PBEsol run on InGa2Al2P5 (Imm2) finished: bulk modulus = 82 GPa
PET-OMAD-S (machine-learned potential) run on SrMgIn2 (Fm-3m) finished: bulk modulus = 36 GPa
PBEsol run on LaPtNi (Imma) finished: bulk modulus = 141 GPa
HSEsol run on BaMgPdCd (R3m) finished: bulk modulus = 36 GPa
SevenNet-l3i5 (machine-learned potential) run on La3Y2Ta2O12 (Cm) finished: bulk modulus = 139 GPa
MACE-MPA-0 (machine-learned potential) run on Ca3AgIn2 (P4/mmm) finished: bulk modulus = 31 GPa
PET-OMat-S (machine-learned potential) run on HfTaNb7 (Cm) finished: bulk modulus = 156 GPa
PET-OMat-S (machine-learned potential) run on LuAu4In (Cmmm) finished: bulk modulus = 104 GPa
PBEsol run on InB4NAs4 (R3m) finished: bulk modulus = 132 GPa
PET-OMat-S (machine-learned potential) run on HfRuPdGa (I-4m2) finished: bulk modulus = 175 GPa
WC run on Cs2TeCl4Br2 (I4/mmm) finished: bulk modulus = 12 GPa
rVV10 run on PtSe6Br2 (P-1) finished: bulk modulus = 23 GPa
SevenNet-0 (machine-learned potential) run on Na2LiO9 (Imm2) (remark: doubtful: it relaxed to a cell whose proportions differ from the given one's by over 8%) finished: bulk modulus = 25 GPa
PBEsol run on SrCd3In6O12Te (R3m) finished: bulk modulus = 68 GPa
PET-OMat-S (machine-learned potential) run on HfAgGa (Amm2) finished: bulk modulus = 116 GPa
SevenNet-0+D3(BJ) (machine-learned potential) run on ZnTiO3 (Cmc2_1) finished: bulk modulus = 149 GPa